DFT results

According to r²SCAN+rVV10, the reaction Si-H + H2S → Si-SH + H2 of one molecule with one Si-H bond in a-SiN:H with 20 at.% H (Si44N62H26 model) (single site chosen for low TS energy, bond length: 1.48 Å, attacked Si coordination: 1 H + 3 N, leaving H coordination: 1 Si) (remark: the glass is a bond-switching model) has a theoretical Γ-point band gap of the cell before the molecule is introduced of 4.00 eV, a theoretical Γ-point band gap of the supercell in the pre-reaction complex of 4.16 eV, a theoretical supercell bandgap at the Γ point in the transition state of 3.81 eV and a theoretical Γ-point electronic gap of the cell in the reaction's final state of 4.07 eV.
According to PBE0-D3(BJ) on r²SCAN+rVV10 geometries, the reaction Si-C + HCl → Si-Cl + H-C of one molecule with one Si-C bond in amorphous Si36N22C28H54 (SiCN:H, [H] = 39 at.%) (at one 1.89 Å bond picked for a low transition state and for a low product, with the attacked Si bonded to 1 H, 1 N and 2 C, and the leaving C to 1 H and 3 Si at angles of 90°, 110° and 146° to the bond) (remark: the glass is a bond-switching model; the highest of 2 saddles) has a theoretical supercell bandgap at the Γ point in the transition state of 4.24 eV.